Computed values

electron-induced dipolar dissociation (DD) of an isolated InBr molecule into In⁺ and Br⁻ by CCSD(T)//ωB97X-D3(BJ) (remark: not checked against measurements) => thermochemical threshold energy at 0 K 6.31 eV
amorphous In-Ga oxide (In:Ga = 1:1), In atom (bonded to 6 O; 3.28 Å from the defect) at interstitial H (charge -1; as a hydroxyl; nearest metals In at 2.4 Å, Ga at 2.5 Å, In at 2.5 Å, In at 2.7 Å and Ga at 3.0 Å) by r²SCAN (remark: such values missed their lab check, which had only other elements; a learned potential made the glass; metals trap two of the electrons, and in HSE06 such forms are almost never as stable as charge +1; includes a lasting rearrangement of the glass) => quadrupole coupling C_Q of ¹¹⁵In -318 MHz, field-gradient asymmetry η 0.49
amorphous In-Ga-Zn oxide (In:Ga:Zn = 2:3:1), Zn atom (bonded to 4 O; 3.48 Å from the defect) at an O vacancy (charge +2; the missing O was bonded to 1 In and 2 Ga; nearest metals Ga at 2.2 Å, In at 2.3 Å, Ga at 2.4 Å, Ga at 3.4 Å and Zn at 3.5 Å) by r²SCAN (remark: not checked against measurements; a learned potential made the glass; without the cell's charged background, about 0.2 eV higher per unit of positive charge; with the core hole its sign may differ) => initial-state Zn 1s binding-energy shift (relative to its element's mean in the defect-free film) -0.23 eV, initial-state Zn 1s binding-energy shift (relative to the same atom without the defect) 0.07 eV
reaction Al(iPr-amd)Cl* → Al(iPr-amd)* + Cl* on Al-terminated θ-CuAl2(001), iPr-amd: N,N'-diisopropylacetamidinate by RPBE//rev-vdW-DF2 (remark: this method puts whole depositions too far uphill) => reaction energy (each species adsorbed separately) 0.34 eV
cyclo[C(CH(CH3)2)CH2CH2CH(CH3)CH2CH2] adsorbed on Ru(0001) by RPBE//rev-vdW-DF2 (remark: the same calculation in rev-vdW-DF2 missed its lab check; some starts fell apart, so it may be short-lived) => formation energy (against CH4(g) and H2(g)) 9.98 eV
Au (Fm-3m), H(i) diffusion by r²SCAN (remark: this method missed its lab check on activation energies) => migration barrier for diffusion in three dimensions (without zero-point energy) 0.17 eV, migration barrier for diffusion in three dimensions (with zero-point energy) 0.14 eV
baddeleyite (ZrO2), tungsten substituting for zirconium, in its lowest form at each charge by r²SCAN (remark: not checked against measurements) => transition level above valence band (+1/0) 2.88 eV, pressure coefficient of the transition level's height above the valence band (+1/0) 13 meV/GPa, pressure coefficient of the transition level's depth below the conduction band (+1/0) -12 meV/GPa
Si-N bond breaking by H2O (H3PO4-assisted, aqueous, Si3N4 cluster model Si(NH2)F2-N(SiH3)2), 3 further explicit waters, etchant at 1 mol/L, associative path by ωB97M-V/SMD//B3LYP-D4 (remark: this method missed its lab check) => electronic energy of the reactant complex relative to the separated reactants -25.9 kJ/mol, electronic energy of the first transition state relative to the separated reactants (Si-O forms) -25.3 kJ/mol, electronic energy of the first intermediate relative to the separated reactants (adduct) -58.8 kJ/mol, electronic energy of the second transition state relative to the separated reactants (H transfer) -58.8 kJ/mol, electronic energy of the second intermediate relative to the separated reactants (adduct) -93.8 kJ/mol, electronic energy of the third transition state relative to the separated reactants (Si-O forms) -73.6 kJ/mol
adsorbed CC(O)O on Cu(111) by rev-vdW-DF2 (remark: this method missed its lab check) => formation energy (against CH4(g), H2O(g) and H2(g)) 5.30 eV
WOF4* + Zn* -> WOF3* + ZnF* on W (110) by r2SCAN+rVV10//rev-vdW-DF2 (remark: the same calculation in rev-vdW-DF2 missed its lab check; only an estimate, as no saddle converged; the top lies below the separated reactants or products) => activation barrier from the separately adsorbed reactants -0.15 eV
interstitial H near the interface of amorphous HfO2 on monolayer MoS2, 0.3 Å into the monolayer MoS2 from interface 1, bonded to 1 O at charge +1, bonded to 1 Hf at charge -1, Fermi level at the VBM of monolayer MoS2, against H2 molecules by r2SCAN+rVV10 (remark: one site in one model; its depth differs with its charge; not checked against measurements) => formation energy (charge -1) 2.39 eV
α-quartz SiO2 (P3221), B on Si's site next to a vacancy of O, charge 0, spin 1/2, about C1 symmetry, nucleus: O with 1 B at 1.36 Å and 1 Si at 1.61 Å, 3.95 Å from the atom with the most spin by r2SCAN on HSE06 geometries (remark: in a test radical the isotropic part was over 25% off the all-electron value) => isotropic ¹⁷O hyperfine coupling a -4.60 MHz, axial ¹⁷O hyperfine coupling b (A∥ = a + 2b) -1.24 MHz
SiHCl3 on 4H-polytype SiC(0001) whose top Si atoms each carry one OH, coverage 1.02 per nm², intact by r2SCAN+rVV10 (remark: not checked against measurements; an idealized termination) => adsorption energy (negative if bound) -0.37 eV
substitutional C on the S site in freestanding GaS monolayer by rev-vdW-DF2 (remark: such values missed their lab check) => transition level above valence band (+2/+1) -0.62 eV, transition level below conduction band (+2/+1) 3.05 eV, transition level relative to the vacuum level (+2/+1) -7.07 eV, transition level above valence band (+1/0) -0.15 eV, transition level below conduction band (+1/0) 2.58 eV, transition level relative to the vacuum level (+1/0) -6.60 eV
Pca2₁ Hf0.5Zr0.5O2 with 3.12% Ca on cation sites, compensated by vacancies on 1.56% of O sites, (111) film at -2% biaxial strain, one quasi-random Zr16Hf15CaO63 cell, single domain, axis 1 the long one and 3 along the polarization as counted from fluorite by PBEsol (remark: not checked against measurements) => piezoelectric constant d33,f of a clamped film (along its normal) -3.75 pm/V
p(2×2)-O/Ir(111) (0.25 ML, fcc hollow), O atom (in C10H10Co2O4; bonded to C; O-C 1.18 Å; one of 2 alike) of reacted dicobalt hexacarbonyl tert-butylacetylene (split into C10H10Co2O4 (on Ir), CO (on Ir and O) and CO2 (with O from the slab, with no bond to the surface)), coverage 0.98 per nm² by RPBE ΔSCF on r2SCAN+rVV10 geometries (remark: not checked against measurements; other products may be lower) => core-level O 1s binding-energy shift (relative to O bonded to C in gaseous CCTBA, after adding the adsorbate-free surface's work function) -3.32 eV
Al adatom overlayer on Ni(111), 0.85 nm² cell by rev-vdW-DF2 (remark: lies above a mixture of thinner and denser layers in rev-vdW-DF2) => work function (4.7 per nm²) 4.58 eV, mean Bader charge per adsorbate (4.7 per nm²) 0.89 e, work function (7.1 per nm²) 4.56 eV, mean Bader charge per adsorbate (7.1 per nm²) 0.79 e
reaction Hacac* → acac* + H* on Si-terminated CoSi2(111), Hacac: acetylacetone (enol), acac: acetylacetonate by rev-vdW-DF2 => O-H distance in the transition state (breaking bond) 1.26 Å, magnitude of the transition state's imaginary frequency (rigid slab) 1133 cm-1, net Bader charge on the adsorbate in the transition state -0.52 e, zero-point correction to the forward barrier -0.19 eV
rutile TiO2 with 1 Sr for Ti and 2 interstitial H in 8 formula units, lowest arrangement found, stress-free, space group Cm, the ideal rutile cell's axes a ≤ b by LDA (remark: not checked against measurements; the rutile cell is partly reconstructed; functionals disagree on how polar it is; one mode may be slightly unstable; undoped rutile TiO2 comes out much too soft; includes local shifts around the defects) => mean polar displacement of Ti along a 0.025 Å, mean polar displacement of Ti along b 0.018 Å, mean polar displacement of Ti along c 0.000 Å, ionic polarization from formal charges 7.7 μC/cm²
glassy Ga2O3, Ga atom (neighbours O at 1.84, 1.84, 1.86 and 1.90 Å; nearest metal Ga at 3.16 Å; 4.13 Å from the defect) at an O vacancy (charge +1; the missing O was bonded to 4 Ga; nearest metals Ga at 1.7 Å, Ga at 2.1 Å, Ga at 2.2 Å, Ga at 2.3 Å and Ga at 3.3 Å) by LAK on r2SCAN geometries (remark: a learned potential made the glass; this form is never the stable one in HSE06) => net s spin on the atom (in its PAW sphere) 0.005 electrons, net p spin on the atom (in its PAW sphere) 0.005 electrons, net d spin on the atom (in its PAW sphere) 0.001 electrons
3-layer stack of GaSe in AbbA BccB CbbC stacking, sites lettered from the bottom, anions in capitals by r2SCAN+rVV10 => spacing between the facing atomic planes of layers 1 and 2 (from the bottom) 3.296 Å, spacing between the facing atomic planes of layers 2 and 3 (from the bottom) 3.328 Å
pristine NiSi(010) in the Pnma setting with b as the smallest lattice parameter, surface Si atom (bonded to H, 4 Ni and Si; 0.1 Å above the adsorbate-free surface's top heavy atom) beside reacted B2H6 (split into B2H5 (on Ni and Si) and H (on Si)), coverage 0.89 per nm² by r2SCAN ΔSCF on r2SCAN+rVV10 geometries (remark: its lab check passed, but had no case like this; the thin slab distorts; the surface is metastable, as it has a lower form; other products may be lower) => core-level Si 2p3/2 binding energy (from the Fermi level, calibrated to one measured line) 99.17 eV, core-level Si 2p3/2 binding-energy shift (relative to the substrate's own line) -0.40 eV, initial-state part of the Si 2p3/2 shift (relative to the substrate's own line) -0.51 eV, final-state (screening) part of the Si 2p3/2 shift (relative to the substrate's own line) 0.11 eV
the gas-phase dissociative electron attachment e⁻ + CF3C≡CF → C3F3⁻ + F, parent molecule: tetrafluoropropyne by PBE0-D3(BJ)//ωB97X-D3(BJ) (remark: not checked against measurements) => thermochemical threshold energy at 0 K 2.82 eV
CH2CH on N-terminated ε-TaN(10-11) by rev-vdW-DF2 => shortest bond from adsorbate C to surface Ta 2.18 Å, shortest bond from adsorbate H to surface Ta 2.12 Å, longest C-H bond length within the adsorbate 1.15 Å, C-C bond length within the adsorbate 1.48 Å
bare Si(100) p(2×2) surface with tilted dimers, S atom (bonded to H and C, and to Si of the surface) of intact adsorbed MeSH, coverage 0.85 per nm² by r2SCAN ΔSCF on r2SCAN+rVV10 geometries (remark: not checked against measurements; at best metastable, as a reacted form is lower) => core-level S 2p3/2 binding-energy shift (relative to S bonded to H and C in gaseous MeSH) -0.05 eV, initial-state part of the S 2p3/2 shift (relative to S bonded to H and C in gaseous MeSH) 2.89 eV, final-state (screening) part of the S 2p3/2 shift (relative to S bonded to H and C in gaseous MeSH) -2.94 eV
electron-impact cracking of HfF2(NH3) gas to HfF2⁺ + NH3 + 2e⁻ by ωB97M-V//ωB97X-D3(BJ) (remark: not checked against measurements; the spin-orbit correction may lower a closed shell slightly too much) => thermochemical threshold energy at 0 K 8.63 eV
Pca2₁ Hf0.5Zr0.5O2 with 6.25% Lu on cation sites, compensated by vacancies on 1.56% of O sites, stress-free, one quasi-random Hf15Zr15Lu2O63 cell, single domain, axis 1 the long one and 3 along the polarization as counted from fluorite by HSE06 (remark: not checked against measurements) => piezoelectric constant e33 -1.15 C/m², piezoelectric constant e31 -1.57 C/m², piezoelectric constant e32 -1.43 C/m², piezoelectric constant e15 -0.25 C/m², piezoelectric constant e24 0.57 C/m²
gallium zinc oxide (amorphous, 1 Ga per 1 Zn), O atom (bonded to 4 Zn; 2.90 Å from the defect) at an O vacancy (charge 0; the missing O was bonded to 1 Ga and 3 Zn; nearest metals Ga at 1.6 Å, Zn at 1.8 Å, Zn at 2.5 Å, Zn at 2.7 Å and Ga at 3.6 Å) by r²SCAN (remark: such values missed their lab check; a learned potential made the glass) => quadrupole coupling C_Q of ¹⁷O -3.04 MHz, field-gradient asymmetry η 0.80
non-crystalline HfO2 with 6.7 surface OH groups per square nanometer, reaction SiMe3(OMe) → SiMe3* + OMe* (with further changes of bonds; SiMe3(OMe) = methoxytrimethylsilane), 1.19 nm² cell, gas at 10 Pa by transition-state theory on HSE06-D3(BJ)//r2SCAN+rVV10 (remark: r2SCAN+rVV10 missed its lab check on sticking probabilities; a lower path may exist; one patch of a glass that a learned potential made; other bonds change too; the product can fall back, so it assumes a further step that takes 1 s; with estimated vibrations) => log10 of the net rate per site in s⁻¹, ignoring competing reactions (150 °C) -5.7, log10 of the net rate per site in s⁻¹, ignoring competing reactions (250 °C) -4.6, log10 of the net rate per site in s⁻¹, ignoring competing reactions (350 °C) -4.9, log10 of the net rate per site in s⁻¹, ignoring competing reactions (450 °C) -6.3
O_i in a-In-Ga-O (In:Ga = 1:2), at a site where it rests at charge 0 as a peroxide ion, with O bonded to Ga at 1.95 Å, In at 2.18 Å, and O bonded to In at 2.14 Å, In at 2.15 Å by HSE06 (remark: a learned potential made the glass; not checked against measurements, and a related check on crystals missed; the RPA puts such levels lower in energy; one site in one model; includes a lasting rearrangement of the glass) => transition level below conduction band (0/-2) 0.97 eV
bare AlN(10-10), O atom (bonded to Mo, and to Al of the surface) of intact adsorbed MoO2Cl2, coverage 1.08 per nm² by HSE06 ΔSCF on r2SCAN+rVV10 geometries (remark: not checked against measurements; partly dissociated, with a bond stretched by over 18%; at best metastable, as a reacted form is lower; less sure, as electrons probably drifted into a level that the hole pulls down) => core-level O 1s binding-energy shift (relative to O bonded to Mo in gaseous MoO2Cl2) -2.19 eV
perovskite phase of CaTiO3, (111) film clamped to the lattice of SrRuO3, space group Pc, pseudocubic axes a ≤ b ≤ c by r2SCAN+rVV10 (remark: this method missed its lab check; the cell is polar, so this may be a frozen ferroelectric's response; r2SCAN+rVV10 missed a lab check of how strain shifts anatase's soft mode) => soft-mode frequency along a 80 cm-1, soft-mode frequency along b 80 cm-1, soft-mode frequency along c 126 cm-1, soft-mode share of the ionic permittivity along a 0.27, soft-mode share of the ionic permittivity along b 0.27, soft-mode share of the ionic permittivity along c 0.24